Calculated properties

When CrTeO6 (P4/mmm, tetragonal) is calculated with CHGNet 0.3.0 (machine-learned potential), the bulk modulus is 134 GPa. When trilithium vanadate (Li3VO4) (C2/m, monoclinic) (using the Li3NbO4 cell parameters) is calculated with MACE-MPA-0+D3(BJ) (machine-learned potential), the bulk modulus is 68 GPa. We ran r2SCAN meta-GGA on MnFeSi2 (P4/mmm, tetragonal) and found that its bulk modulus is 265 GPa. When Mn3Co3Ni (I4mm, tetragonal) is calculated with MACE-MPA-0 (machine-learned potential) (remark: not the ground state), the bulk modulus is 101 GPa. We ran MACE-MPA-0 (machine-learned potential) on Na2CdPbO4 (P2/m, monoclinic) and found that its bulk modulus is 73 GPa. We ran HSE06 hybrid DFT on Sr4Zn (I4/mmm, tetragonal) and found that its bulk modulus is 15 GPa. When Ag2FeCuP2O8 (P-4, tetragonal) (using the Ag2FeCuAs2O8 cell parameters) is calculated with r2SCAN meta-GGA, the bulk modulus is 47 GPa. When VCr7 (P4/mmm) is calculated with GGA-PBEsol, the bulk modulus is 272 GPa. We ran MACE-MPA-0 (machine-learned potential) on Rh4NiCu5 (P3m1, trigonal) and found that its bulk modulus is 176 GPa. When Mn6GaGe (P-6m2, hexagonal) is calculated with r2SCAN meta-GGA, the bulk modulus is 56 GPa. We ran PET-OMat-S (machine-learned potential) on La2LiAuIn4 (Amm2, orthorhombic) and found that its bulk modulus is 53 GPa. When ZnPbO3 (R32, rhombohedral) is calculated with DFT-LDA, the bulk modulus is 160 GPa. We ran r2SCAN meta-GGA on CoAg7 (Fm-3m, cubic) (remark: not the ground state) and found that its bulk modulus is 108 GPa. We ran GGA-PBEsol on TiV5Mo2 (I4/mmm, tetragonal) and found that its bulk modulus is 204 GPa. When In2AlBSb4 (Amm2, orthorhombic) is calculated with PET-MAD-S 1.6 (machine-learned potential), the bulk modulus is 52 GPa. We ran DFT-LDA on CrRh2Ni9 (P4/mmm, tetragonal) (remark: doubtful) and found that its bulk modulus is 267 GPa. When PtAuBi2 (P-3m1, trigonal) is calculated with PET-OMat-S (machine-learned potential), the bulk modulus is 80 GPa. When LuFeSi (P4/nmm, tetragonal) is calculated with HSE06 hybrid DFT, the bulk modulus is 115 GPa. When GdCoGe3 (Pmn21, orthorhombic) is calculated with GGA-PBEsol, the bulk modulus is 103 GPa. We ran PET-OMat-S (machine-learned potential) on Ga2SSe2 (Cc, monoclinic) and found that its bulk modulus is 25 GPa. We ran MACE-MPA-0 (machine-learned potential) on ordered Ta0.5Nb0.5ZrTi2As2 (Amm2, orthorhombic) and found that its bulk modulus is 170 GPa. When AlMo8 (I4/mmm, tetragonal) is calculated with GGA-PBEsol, the bulk modulus is 253 GPa. We ran r2SCAN meta-GGA on Li5MnPt6 (Immm, orthorhombic) (remark: not the ground state) and found that its bulk modulus is 112 GPa. We ran PET-OMat-S (machine-learned potential) on ordered Zn0.5Cd0.5S0.5Se0.25Te0.25 (Ama2, orthorhombic) and found that its bulk modulus is 50 GPa. When TiNb3S4Se4 (P3m1, trigonal) is calculated with r2SCAN+D3(BJ), the bulk modulus is 48 GPa. When Ti3Ni2Cu2Al (Pmm2) is calculated with PET-OMat-S (machine-learned potential), the bulk modulus is 136 GPa. When RbCoGaF6 (P-31m, trigonal) is calculated with MACE-MPA-0 (machine-learned potential), the bulk modulus is 27 GPa. We ran PET-OMAD-S (machine-learned potential) on ordered Mg1.5Zn0.5PbS2Se (P1, triclinic) and found that its bulk modulus is 47 GPa. We ran HSE06 hybrid DFT on Zr2SnC (P63/mmc) (on the lattice of Zr2GeC) and found that its bulk modulus is 208 GPa. When CsK5As2 (P3m1) is calculated with GGA-PBEsol, the bulk modulus is 14 GPa. When KHCl2 (R-3m, rhombohedral) (using the KHBr2 cell parameters) is calculated with HSE06 hybrid DFT, the bulk modulus is 4 GPa. When SrAl2P2 (P63/mmc, hexagonal) is calculated with r2SCAN meta-GGA, the bulk modulus is 70 GPa.